Simulation summary

formula  symmetry  method  volume per atom [A^3/atom]
tetragonal ordered In₀.₂Ga₀.₈Sb  I4̄m2  SevenNet-l3i5 (machine-learned potential)  31
orthorhombic ordered ZnS₀.₆Se₀.₂Te₀.₂  Imm2  revPBE0+SOC  23
CuSbSn  F-43m  PET-OMAD-S (machine-learned potential)  22
monoclinic Zr₂GaO  Cm  r2SCAN  16
orthorhombic Ca₂SnS₄  Pbam  PBEsol  22
YPdCu2  Fm-3m  PET-OMAD-S (machine-learned potential)  16
cubic ordered In₀.₂₅Ga₀.₇₅Sb  P4̄3m  PBEsol  30
orthorhombic HfIrPtNi  Pmmm  LDA  14